{"formula": "NiIr2Zn4", "sg": "I4/mmm, no. 139", "xc": "r2SCAN", "Drude plasma frequency [eV]": 4.32, "rms band velocity at the Fermi level [×10⁵ m/s]": 7.65, "product of electrical resistivity ρ and carrier mean free path λ [×10⁻¹⁶ Ω m²]": 20.6, "lowest free-carrier plasma energy [eV]": 3.47, "largest intraband plasma frequency [eV]": 4.70, "ρλ along the most favorable axis [×10⁻¹⁶ Ω m²]": 17.7}
{"formula": "BiSn3Te4", "sg": "R-3m, no. 166", "xc": "r2SCAN+rVV10", "ΔEf [eV atom⁻¹]": -0.20}